First-principles data

At the PBEsol+D3 level, a 2D sheet of 4H-SnS2 (space group No. 186) (thickness 1 layer) shows an effective mass of electrons of 0.35 m_e.

At the DFT-PBEsol level, Ga3B3As2N4 (space group No. 8) shows an effective mass of electrons of 0.45 m_e.